According to DFT (r2SCAN), a slab model of the (100) surface of Pd7Cu5 (thickness ≈ 7 Å, indexed as {10-10} in the underlying hexagonal cell, Zn substituted for the outermost Cu) has a DOS within ~0.2 eV of EF of 0.970 states/eV per atom.
At the WC level, the Ag2CuZn3 (010) surface (Cmmm, no. 65) (film thickness 19.0 Å) shows a DOS within ~0.2 eV of EF of 0.260 states/eV per atom.
According to DFT (r2SCAN), the CrMnAl2 (110) surface (P4mm, no. 99) (film thickness 4.1 Å) (remark: doubtful) has a DOS within ~0.2 eV of EF of 0.447 states/eV per atom, a spin polarisation in the vicinity of the Fermi level of 23.65 % and a highest spin moment of any atom of 3.431 μ_B.
At the BEEF-vdW level, a slab model of the (10-10) surface of CoAuSn4 (roughly 8 Å in thickness, a {211} face of the cubic parent, outermost tin substituted with bismuth) (remark: doubtful: a label or description may not fit the structure that was computed) shows a DOS within ~0.2 eV of EF of 0.533 states/eV per atom.
According to DFT-PBEsol, the Ti4MnBi2 (100) surface (I4/mcm, no. 140) (film thickness 10.4 Å) has a DOS within ~0.2 eV of EF of 0.997 states/eV per atom, a spin polarisation in the vicinity of the Fermi level of 9.61 % and a highest spin moment of any atom of 0.274 μ_B.
At the AM05 level, the TaRuRhGa (100) surface (I-4m2, no. 119) (film thickness 6.2 Å) shows a DOS within ~0.2 eV of EF of 0.902 states/eV per atom.
According to DFT (LDA), the (100) surface of YRhBi2 (P4/nmm) (6.8 Å film) has a DOS within ~0.2 eV of EF of 0.465 states/eV per atom.
At the r2SCAN+D3(BJ) level, the Au2Ag (100) surface (Cmcm, no. 63) (film thickness 8.2 Å) shows a DOS within ~0.2 eV of EF of 0.290 states/eV per atom.